V_O at the 180° (010) domain wall in orthorhombic Pca2_1 HfO2, with the tetragonal pattern kept and the polar layers in register, at +1% biaxial strain across the polar axis, charge +2, defect at (0.25, 0.75, 0.25) of the non-polar parent's cell, 3-fold O site, one defect per 53 Å² of wall by r2SCAN+rVV10 (remark: not checked against measurements; uncorrected for its images' field, which can attract the wall) => absolute energy difference between the two domains 0.019 eV